Compound & Symmetry & Method & avg. distance from Rb to its 9 NNs [angstrom] \\
\hline
CsRb3Ca2H8 & Amm2 & HSE06 & 3.153 \\
CsRbGeCl3Br & Amm2 & HSE06 & 3.642 \\